First-principles data

| Formula | Space group | Case | Functional | Remark | Result |
|---|---|---|---|---|---|
| rhombohedral Nb₇Rh₆ | R3̄m | - | EV93 | - | mean density of states in a window of roughly ±0.4 eV centred on EF 0.911 states/eV per atom |
| rhombohedral Ca₄Pt₃Ag | R3̄m | neutral calcium antisite on the platinum site (Ca_Pt) (8-fold site), 32-atom simulation cell | PBEsol | - | mean density of states in a window of roughly ±0.4 eV centred on EF 0.409 states/eV per atom |
| Pt6Ni2Al | - | (001) film, about 8 Å thick (on the ordered crystal's own axes) | PBEsol+SOC | - | work function Φ 5.29 eV |
| rhombohedral BaPtAl₂ | R3m | (112̄0) slab, slab thickness = 6.5 Å | HSE06 | doubtful | mean density of states in a window of roughly ±0.2 eV centred on EF 0.681 states/eV per atom |
| monoclinic Li₃Ba₂NbN₄ | C2/c | - | LDA | doubtful: it includes the strain energy of another functional's geometry | formation energy per atom -1.29 eV/atom |
| Nb2Pt2S7Br | Cm | close pair | HISS | doubtful: it includes the strain energy of another functional's geometry | energy of the pair relative to the two isolated defects 1.464 eV |
| Li2TeCl6 | P-31m | sheet, 2 layers | HSE06+D3 | - | electron affinity (EA) 4.02 eV |
| orthorhombic ScInTe₃ | Cmc2₁ | free-standing 2D crystal, layer count 1 | r2SCAN+rVV10 | - | cleaving energy 0.26 J/m2 |
| trigonal W₃MoS₄Se₂Te₂ | P3m1 | phosphorus-on-sulfur substitution (P_S) (site 4 of 4), 1/16 substitution | PBEsol | doubtful | total spin magnetic moment of the cell 0.000 μ_B; largest local magnetic moment (spin contribution) 0.000 μ_B |
| Nb₂AlC MAX phase | - | lithium-on-aluminum substitution (Li_Al), 1/8 substitution | PBEsol | - | mean density of states in a window of roughly ±0.4 eV centred on EF 0.414 states/eV per atom |
| tetragonal ScNiCu | I4mm | manganese-on-copper substitution (Mn_Cu), 1/9 substitution | r²SCAN | - | substitution energy E_sub 0.16 eV |
| trigonal Zn₄SSe₃ | P3m1 | neutral missing selenium atom (V_Se) (site 3 of 3), 32-atom simulation cell | MS0 | - | computed max. energy gap near EF 1.775 eV; computed occupied-unoccupied gap 1.775 eV |
| hexagonal ZrNiGa | P6̄2m | (101̄0) slab, slab thickness = 5.9 Å | r2SCAN+SOC | doubtful: it includes the strain energy of another functional's geometry | surface energy 2.30 J/m2 |
| trigonal BaZrPd₂Sb₂ | P3̄m1 | (112̄0) slab, slab thickness = 9.1 Å | WC | - | mean density of states in a window of roughly ±0.2 eV centred on EF 0.396 states/eV per atom |
| cubic La₆Ga₂NO | Fm3̄m | neutral missing gallium atom (V_Ga), 30-atom supercell, elemental reference states | PBEsol | - | formation energy 3.12 eV |
| orthorhombic Ti₂VAu | Ama2 | - | HSE06 | - | mean density of states in a window of roughly ±0.4 eV centred on EF 0.632 states/eV per atom |